We ran PBE on trigonal InGa3Sb4 (P3m1) (-1.5% biaxial strain in the (0001) plane) and found that its elastic strain energy is 4.494 meV per atom and its mean in-plane stress σ∥ (positive = tensile) is -1.508 GPa.
When SiGe (Ama2) (+1.5% shear strain between [001] and [010]) is calculated with rSCAN, the elastic strain energy is 1.132 meV per atom and the τ is 1.133 GPa.